AM05 run on Sr2Sn2SeS3 [Cm] finished: hole effective mass mh* harmonically averaged over directions = 0.124 m₀
HISS run on CsBr2F [P4/mmm] (remark: doubtful) finished: hole effective mass mh* harmonically averaged over directions = 2.052 m₀